formula & space group & theory & shear modulus [GPa] & Young's modulus [GPa] \\
\hline
intermetallic CeNiZn$_4$ & No. 187 & r²SCAN & 47 & 121 \\